Calculated properties

RPBE on rescaled r2SCAN geometries run on TaN (P-6m2), freestanding 0.72-nm-thick (0001)-oriented thin film, 5 atomic layers thick, Ta-terminated top and bottom, top side covered with 6.7 ordered H adatoms per nm² (remark: not checked against measurements) finished: adsorption energy per H atom relative to ½ H2 (negative = bound, no ZPE) = -1.19 eV